{"formula": "BaTiO3", "sg": "Amm2", "case": "+1% uniaxial strain along [010]", "xc": "GGA-PBEsol", "effective mass of electrons [mₑ]": 0.73, "measured": "unstrained BaTiO3 (P4mm): electron mass 6.5 m_e"}
{"formula": "rock-salt InN", "xc": "GFN1-xTB (tight binding)", "bulk modulus [GPa]": 124, "measured": "bulk modulus 163 GPa (rock-salt, high-pressure phase, zero-pressure value, energy-dispersive XRD)"}
{"formula": "Mg4Zn3O7 (magnesium zinc oxide)", "sg": "R-3m", "case": "R-3m order with 14% unlike pairs", "xc": "GGA-PBE", "energy per atom referenced to the R3m atomic arrangement [meV/atom]": 1.522}
{"formula": "PbCdF4", "sg": "P4/mmm", "xc": "GGA-PBE", "bulk modulus [GPa]": 79}
{"formula": "HfMoCN", "sg": "R3m", "xc": "GGA-PBE", "ΔEf [eV per atom]": -0.76}
{"formula": "In2Te3 (indium telluride)", "case": "two-dimensional crystal", "xc": "PBEsol+D3", "remark": "doubtful", "reciprocal of the direction-averaged inverse hole effective mass [mₑ]": 0.305}
{"formula": "Pb2TiZrO6", "sg": "P4/mmm", "xc": "HSE", "calculated smallest valence-to-conduction band gap at the same k-point [eV]": 3.348}
{"formula": "BaCa2PbO", "sg": "P4/mmm", "xc": "GGA-PBEsol", "remark": "without LO-TO splitting", "highest-frequency Γ mode without LO–TO splitting [cm⁻¹]": 302}
{"formula": "AlAsO4", "sg": "I-4", "case": "on the lattice of AlPO4", "xc": "PBE0@PBE", "calculated smallest valence-to-conduction band gap at the same k-point [eV]": 7.138}
{"formula": "Pb2FeNbO6 (lead iron niobium oxide)", "sg": "P4/mmm", "case": "+1.5% biaxial strain in the (100) plane, other dimensions held", "xc": "GGA-PBEsol", "DOS within ~0.2 eV of EF [states/eV per atom]": 0.311, "spin polarisation near the Fermi level [%]": -44.84, "maximum spin magnetic moment on a single atom [μB]": 3.195, "ΔE vs. the undeformed cell [meV/atom]": 4.598, "average in-plane stress (tensile positive) [GPa]": 4.327, "measured": "unstrained PbFe0.5Nb0.5O3 (alloy, rhombohedral perovskite, R3): ordered moment 0.8 μB (polycrystal, for Fe, 77 K, neutron diffraction)"}
{"formula": "ordered Cd0.5Zn0.5Cl2", "sg": "I-4", "xc": "GGA-PBEsol", "calculated Eg [eV]": 3.51}
{"formula": "Cs2TlGaI3F3", "sg": "R3m", "xc": "HSE06@PBE", "calculated Eg [eV]": 1.92}
{"formula": "CSi7", "sg": "P-4m2", "xc": "GGA-PBEsol", "C33 [GPa]": 182.9, "C44 [GPa]": 79.85, "ν (Hill average)": 0.247, "empirical-model Hv [GPa]": 9.906, "longitudinal sound velocity vl (polycrystalline) [km s⁻¹]": 8.839, "polycrystalline shear wave velocity [km s⁻¹]": 5.121}
{"formula": "HfZr2N3 (hafnium zirconium nitride)", "sg": "C2/m", "xc": "TPSS", "remark": "doubtful: it includes the strain energy of another functional's geometry", "ΔEf [eV per atom]": -1.86}
{"formula": "CdI2-type VTe2", "xc": "DFT-LDA", "remark": "without LO-TO splitting", "highest-frequency Γ mode without LO–TO splitting [cm⁻¹]": 304}
{"formula": "Zr3Se5S", "case": "two-dimensional crystal, on the lattice of Sn3Se5S", "xc": "GGA-PBE", "ionisation energy [eV]": 5.85}